DFT results

crystal, symmetry, theory, remark, density of states within about 0.4 eV of the Fermi energy [states/eV per atom], spin polarisation of the electronic states near the Fermi level [%], highest spin magnetic moment among all atomic sites [μB]
FeGeSSe, "Pmc2_1, No. 26", PBEsol, not the ground state, 0.869, -63.81, 3.181